DFT-r2SCAN run on CsTmO2 [R-3m] finished: calculated density = 7.79 g/cm3, energy relative to the most stable decomposition products = -7 meV per atom
DFT-r2SCAN run on DyPd2Pb [Fm-3m] finished: calculated density = 12.14 g/cm3, energy relative to the most stable decomposition products = 19 meV per atom, N(E_F) = 0.47 per eV per atom